First-principles data

We ran r²SCAN+rVV10 on the (11-20) surface of Au1 In2 Ni1 Pd1 (#156) (4.3 Å thick film) and found that its γ_surf is 1.24 J m-2. Experimentally, NaO3Cl (P213) has a formation enthalpy of -365.8 kJ/mol (298 K). We ran MACE-MPA-0 (machine-learned potential) on NaO3Cl (P213) and found that its ΔEf is -0.86 eV/atom. We ran TPSS on the (010) surface of Be1 Hg1 Te3 Zn1 (#44) (8.5 Å thick film) and found that its ionization energy is 4.96 eV. We ran HSEsol on the (100) surface of Mo4 W5 (#139) (14.1 Å thick film) and found that its work function φ is 4.05 eV. We ran DFT-r2SCAN on magnesium orthogermanate (#70) and found that its a-axis lattice constant is 5.996 Å, its lattice parameter b is 9.602 Å and its length of lattice vector c is 10.80 Å. We ran DFT-PBEsol on the (11-20) surface of Br1 H1 S1 Sr1 (#186) (11.7 Å thick film) and found that its γ_surf is 0.31 J m-2. When Fe_{Cr} in As1 Cr1 Hf1 (#157) (1 in every 9 substituted) is calculated with DFT-r2SCAN (remark: doubtful: it includes the strain energy of another functional's geometry), the substitutional energy is 0.02 eV. We ran DFT-HSE06 on Mn substituting for Cu (next to 6 Cu, 3 Mg and 3 Sr) in SrMg3Cu8 (P3m1) (1 in 24) and found that its D(E) averaged from about 0.4 eV below to about 0.4 eV above EF is 0.324 states/eV per atom, its near-EF spin polarization is -3.81 %, its net magnetic moment of the simulation cell (spin only) is 4.428 μB and its highest spin moment of any atom is 4.461 μB. We ran MS-B86bl on the (100) surface of Ga2 In1 P3 (#12) (6.0 Å thick film) and found that its EA is 3.83 eV. We ran DFT-r2SCAN on Bi2 Co2 Sc1 Ta1 (#31) (remark: doubtful) and found that its harmonic average of the effective mass of holes over crystal directions is 0.628 m₀. We ran OFR2 on RbCdIrCl6 (P312) (remark: doubtful) and found that its harmonic average of the effective mass of holes over crystal directions is 3.026 m₀. We ran HSE12s on the (100) surface of FeRhNi2 (I4/mmm) (3.6 Å film) and found that its D(E) averaged from about 0.2 eV below to about 0.2 eV above EF is 0.280 states/eV per atom, its near-EF spin polarization is -23.54 % and its highest spin moment of any atom is 3.508 μB.